Calculated properties

Ba9Ge3N10 (P63/m); r2SCAN meta-GGA; net magnetic moment: 0.00 μB/atom